Computed values

MnNiAl₂ (space group #123); r²SCAN + SOC; magnetic anisotropy energy density 0.48 MJ/m³; E_MAE 0.15 meV per magnetic atom; anisotropy field 1.9 T; magnetic hardness parameter √(K/(μ₀M_s²)) 1.19; upper bound on (BH)_max 84 kJ/m³
PdPt₂F₉ (space group #5); r2SCAN; total spin magnetization with SOC 0.99 μB per formula unit
NaCu₃F₈ (space group #12); r2SCAN; net magnetization 0.00 μ_B/atom
Sr₂InTaO₆ (space group #12), Ti_Ta center, under the most favorable growth conditions for the defect; r²SCAN with HSE06 band edges (remark: further charges may be stable); defect formation energy E^f for a mid-gap Fermi level -0.20 eV